Calculated properties

[RPBE on r2SCAN geometries] titanium disilicide (No. 63), Zn impurity, chemical potentials bounded by the elemental phases or spontaneous vacancy formation, competing compounds not considered (remark: not checked against measurements): equilibrium activation energy of diffusion as an interstitial, from its most stable site (Ti-rich) = 5.50 eV, equilibrium activation energy of diffusion as an interstitial, from its most stable site (Si-rich) = 4.81 eV